Computed values

Cs2CuNiAs2 (P1) / PET-OMat-S (machine-learned potential) / mixing energy relative to CsCuAs and CsNiAs in the C2/m structure 13.52 meV/atom